Computed values

RPBE//r2SCAN+rVV10 predicts that the reaction 1/2 H2(g) → H(surface) on initially unpassivated nickel (111) surface with hydrogen adsorbed to an areal density of 4.8 atoms/nm² (surface area of 0.62 nm² per cell) (remark: r2SCAN+rVV10 missed its lab check; its electronic state is in doubt) has a ΔE$_{r}$ averaged over coverage from 0 to this value of -0.36 eV and a mean ΔE$_{rxn}$ from 1.6 nm⁻² up to this coverage of -0.35 eV.
PBEsol ΔSCF on r2SCAN+rVV10 geometries predicts that a C atom (bonded to H and 2 C, and to Ir of the surface; one of 2 alike) of intact adsorbed MgCp2 on clean Ir(111) (surface coverage 0.98 nm⁻²) (remark: its lab check passed, but had no case like this; partly dissociated, with a bond stretched by over 18%) has a BE(C 1s) relative to the Fermi edge with single-line experimental calibration of 284.07 eV.
r²SCAN gives a Ga atom (bonded to 4 O; 3.95 Å from the defect) at interstitial H (charge +1; as a hydroxyl; nearest metals In at 2.4 Å, Ga at 2.5 Å, In at 2.6 Å, Ga at 3.0 Å and Ga at 3.4 Å) in a-In-Ga-O (cation ratio In:Ga = 1:5) (remark: not checked against measurements; a learned potential made the glass; without the cell's charged background, about 0.2 eV higher per unit of positive charge; with the core hole its sign may differ) an initial-state contribution to the Ga 1s binding energy shift from the average over Ga atoms in the defect-free film of 0.02 eV and a Ga 1s binding energy shift without final-state effects, relative to the same atom in the absence of the defect of 0.01 eV.
DD-PBE0 on HSE06 geometries gives C on Si's site next to a vacancy of O in α-quartz SiO2 (space group P3221) (charge +1, spin 1/2, about C1 symmetry, nucleus: C with 3 O at 1.27 to 1.28 Å, part of the defect, 3.67 Å from the atom with the most spin) (remark: this charge is never the stable one) a ¹³C isotropic hyperfine parameter a$_{iso}$ of -0.62 MHz, an anisotropic ¹³C HFC A$_{aniso}$ (A∥ = A$_{iso}$ + 2A_aniso) of 0.65 MHz and a spin-up minus spin-down electron count in the atom's Voronoi cell of 0.021 electrons.
r²SCAN gives an O atom (bonded to 3 Ga at 1.82 to 1.91 Å) in a-Ga$_{2}$O$_{3}$ (pristine, quenched model 3) (remark: such values missed their lab check; a learned potential made the glass) a ¹⁷O NMR quadrupolar coupling parameter C_Q of 3.76 MHz and a η$_{Q}$ of 0.47.
r2SCAN-D4//PBE0-D3(BJ) gives the gas-phase reaction Si(iPr)(OMe)3 → Si(OMe)3 + iPr an enthalpy of bond dissociation at 298 K of 334.1 kJ mol⁻¹.
r2SCAN ΔSCF on r2SCAN+rVV10 geometries gives an Al atom (bonded to 3 C, and to N of the surface) of intact adsorbed AlMe3 on (0001) face of AlN with three quarters of its outermost aluminum atoms bound to NH$_{2}$ and the remainder to NH$_{3}$ (surface coverage 1.00 nm⁻²) (remark: not checked against measurements; the slab has an unscreened polarization field) a ΔBE(Al 2p3/2) vs. Al bonded to 3 C in AlMe3(g) of -3.06 eV, an initial-state part of the Al 2p3/2 shift (relative to Al bonded to 3 C in gaseous AlMe3) of -1.67 eV and a final-state (screening) part of the Al 2p3/2 shift (relative to Al bonded to 3 C in gaseous AlMe3) of -1.39 eV.
transition-state theory on rev-vdW-DF2//r2SCAN+rVV10 gives the reaction MoCl5 → MoCl4* + Cl* at a full inhibitor layer of acetic acid (bound by AcOH → C2H3O2* + ½ H2; 6.8 per nm²) on bare Co(0001) (1.47 nm² cell, gas at 10 Pa) (remark: not checked against measurements; a product has no bond to the surface, and might desorb; each molecule is taken to wait as the bound ion; from a constrained structure, not a true saddle; the adsorbed precursor is ionized, so this holds only at about one per cell; the inhibitors move aside, over an unknown barrier; the product can fall back, so it assumes a further step that takes 1 s; with estimated vibrations) a log10 of the site-normalized net reaction rate in s⁻¹ at 250 °C, with competing channels neglected of -10.3, a log10 of the site-normalized net reaction rate in s⁻¹ at 400 °C, with competing channels neglected of -11.2 and a log10 of the site-normalized net reaction rate in s⁻¹ at 550 °C, with competing channels neglected of -11.7.